Simulation summary

At the DFT-r2SCAN level, Ta₂NbVO₁₀ (No. 6) (ε_biax = +2% in the (100) plane, all other strains zero) (remark: doubtful) shows an electron effective mass of 3.10 m_e.